Simulation summary

With M06-SX, we obtain for Ga₂Al₂TeSeS₂ (Pm, #6) (remark: doubtful: it includes the strain energy of another functional's geometry) an energy of mixing ΔE<sub>mix</sub> (reference states: GaAlTeS and GaAlSeS, both in space group P3m1) of 2.328 meV per atom.